With PBEsol, we obtain for a single H adatom on the Ir(110) surface a nearest-neighbour distance to Ir at the preferred adsorption site of 1.78 Å, a Δz from the clean surface's topmost atom, at the most stable binding site of 1.16 Å, a Bader charge at the most stable site of -0.11 e and an adatom spin moment magnitude (Hirshfeld) at the preferred adsorption site of 0.00 μB.
With r2SCAN+rVV10, we obtain for a single W adatom on one pseudomorphic layer of Ir grown on Cu(111) (remark: the adatom is metastable, as it's lower once it enters or rearranges the surface; the adatom is partly embedded, or the surface buckles under it; the added element's arrangement is assumed) a nearest-neighbour distance to Ir at the preferred adsorption site of 2.35 Å, a Δz from the clean surface's topmost atom, at the most stable binding site of 1.84 Å, a Bader charge at the most stable site of 0.96 e and an adatom spin moment magnitude (Hirshfeld) at the preferred adsorption site of 0.00 μB.